Task: estimate the r2SCAN meta-GGA result for orthorhombic europium orthosilicate.
Answer: Eu 5d electron count per atom (filled states) 0.8, europium 5d band centre (filled states only, valence band top at zero) -6.77 eV, Eu 4f electron count per atom (filled states) 7.0, europium 4f band centre (filled states only, valence band top at zero) -0.43 eV, Si 3p electron count per atom (filled states) 0.9 and silicon 3p band centre (filled states only, valence band top at zero) -8.16 eV

Q: What does r2SCAN meta-GGA give for LaNiRhGaSb [P4/nmm]?
A: The Rh 4d electron count per atom (filled states) is 8.5, the DOS-weighted average of E − EF over occupied Rh 4d states is -2.49 eV, the Ga 4s electron count per atom (filled states) is 1.2, the DOS-weighted average of E − EF over occupied Ga 4s states is -6.80 eV, the Ga 4p electron count per atom (filled states) is 1.9 and the DOS-weighted average of E − EF over occupied Ga 4p states is -3.08 eV.

Task: estimate the r2SCAN+U result for KBaUO₄ [I4mm, tetragonal].
Answer: K 3p electron count per atom (filled states) 6.0, potassium 3p band centre (filled states only, valence band top at zero) -13.55 eV, Ba 5p electron count per atom (filled states) 5.9, barium 5p band centre (filled states only, valence band top at zero) -12.35 eV, U 6d electron count per atom (filled states) 1.6 and uranium 6d band centre (filled states only, valence band top at zero) -3.95 eV

Q: What does r2SCAN+U give for K₂PuBr₆ [C2/m, monoclinic]?
A: The K 3p electron count per atom (filled states) is 6.0, the potassium 3p band centre (filled states only, valence band top at zero) is -12.18 eV, the Pu 6d electron count per atom (filled states) is 2.3, the Pu 5f electron count per atom (filled states) is 4.9, the plutonium 5f band centre (filled states only, valence band top at zero) is -1.61 eV and the Br 4p electron count per atom (filled states) is 5.4.

Q: What does r2SCAN meta-GGA give for Zn₂NF (zinc nitride fluoride) [I-42d, tetragonal]?
A: The Zn 3d electron count per atom (filled states) is 10, the zinc 3d band centre (filled states only, valence band top at zero) is -5.24 eV, the N 2p electron count per atom (filled states) is 4.9, the nitrogen 2p band centre (filled states only, valence band top at zero) is -2.15 eV, the F 2p electron count per atom (filled states) is 5.8 and the fluorine 2p band centre (filled states only, valence band top at zero) is -5.06 eV.

Task: estimate the r2SCAN meta-GGA result for Y₃PtAu₂In₃ [P-62m, hexagonal].
Answer: Y 4d electron count per atom (filled states) 2.1, DOS-weighted average of E − EF over occupied Y 4d states -2.43 eV, Pt 5d electron count per atom (filled states) 9.0, DOS-weighted average of E − EF over occupied Pt 5d states -3.47 eV, Au 5d electron count per atom (filled states) 9.5 and DOS-weighted average of E − EF over occupied Au 5d states -5.12 eV

Task: estimate the r2SCAN meta-GGA result for LaAu₄Al₈Ge [I4/mmm, tetragonal].
Answer: La 5d electron count per atom (filled states) 2.2, DOS-weighted average of E − EF over occupied La 5d states -2.72 eV, La 4f electron count per atom (filled states) 0.2, DOS-weighted average of E − EF over occupied La 4f states -1.86 eV, Au 5d electron count per atom (filled states) 9.5 and DOS-weighted average of E − EF over occupied Au 5d states -6.28 eV

Q: What does r2SCAN+rVV10 give for Tl3La2ScSe6 [C2/m]?
A: The Sc 3d electron count per atom (filled states) is 1.6, the Se 4p electron count per atom (filled states) is 4.6 and the selenium 4p band centre (filled states only, valence band top at zero) is -2.40 eV.

Q: What does r2SCAN+rVV10 give for K3PuP2S8 [P21/c]?
A: The S 3p electron count per atom (filled states) is 4.7 and the sulfur 3p band centre (filled states only, valence band top at zero) is -2.95 eV.

Task: estimate the r2SCAN+rVV10 result for Cs2CrSe2S [C2/c].
Answer: Cs 5p electron count per atom (filled states) 6.0, cesium 5p band centre (filled states only, valence band top at zero) -8.69 eV, Cr 3d electron count per atom (filled states) 4.8, chromium 3d band centre (filled states only, valence band top at zero) -2.44 eV, Se 4p electron count per atom (filled states) 4.8 and selenium 4p band centre (filled states only, valence band top at zero) -2.35 eV

Q: What does r2SCAN meta-GGA give for Sc₁₀Ga₃Sb₃ [P-62m, hexagonal]?
A: The Sc 3d electron count per atom (filled states) is 1.8, the DOS-weighted average of E − EF over occupied Sc 3d states is -1.49 eV, the Ga 4s electron count per atom (filled states) is 1.3, the DOS-weighted average of E − EF over occupied Ga 4s states is -6.18 eV, the Ga 4p electron count per atom (filled states) is 2.9 and the DOS-weighted average of E − EF over occupied Ga 4p states is -1.67 eV.

Task: estimate the r2SCAN+rVV10 result for AgSeS₅ [P-1, triclinic].
Answer: Ag 4d electron count per atom (filled states) 9.7, silver 4d band centre (filled states only, valence band top at zero) -3.78 eV, Se 4p electron count per atom (filled states) 4.3, selenium 4p band centre (filled states only, valence band top at zero) -2.92 eV, S 3p electron count per atom (filled states) 4.1 and sulfur 3p band centre (filled states only, valence band top at zero) -3.57 eV

Task: estimate the r2SCAN+U result for double perovskite Sr₂MnUO₆.
Answer: O 2p electron count per atom (filled states) 4.9 and oxygen 2p band centre (filled states only, valence band top at zero) -3.25 eV

Task: estimate the r2SCAN+U result for RaNi3V2O8(OH)2 [R-3m].
Answer: Ni 3d electron count per atom (filled states) 8.2, nickel 3d band centre (filled states only, valence band top at zero) -2.65 eV, V 3d electron count per atom (filled states) 2.9, vanadium 3d band centre (filled states only, valence band top at zero) -3.78 eV, O 2p electron count per atom (filled states) 5.0 and oxygen 2p band centre (filled states only, valence band top at zero) -3.12 eV

Task: estimate the r2SCAN+U result for Ac₂TiVO₆ [P2₁/c, monoclinic].
Answer: V 3d electron count per atom (filled states) 3.4, vanadium 3d band centre (filled states only, valence band top at zero) -1.60 eV, O 2p electron count per atom (filled states) 4.8 and oxygen 2p band centre (filled states only, valence band top at zero) -4.96 eV

Task: estimate the r2SCAN meta-GGA result for ZrMn₁₂ [C2, monoclinic].
Answer: Zr 4d electron count per atom (filled states) 3.3, DOS-weighted average of E − EF over occupied Zr 4d states -1.84 eV, Mn 3d electron count per atom (filled states) 5.6 and DOS-weighted average of E − EF over occupied Mn 3d states -3.33 eV